Simulation summary

compound  functional  longest C-C bond length in the adsorbate [angstrom]
cyclo[CH2CH2CH2CH2CH2]/CsCl-type RuSi(110) (Ru/Si termination)  rev-vdW-DF2  1.55